First-principles data

Formula & Space group & System & Functional & Result \\
\hline
fergusonite lutetium orthoniobate & C2/c, #15 & substitutional cadmium on the lutetium site (CdLu), 1 in 4 & GGA-PBEsol & substitutional energy 8.7 eV \\
Ni3Ta & P6_3/mmc, #194 & - & HSE06 & mean density of states in a window of roughly ±0.4 eV centred on EF 0.310 states/eV per atom \\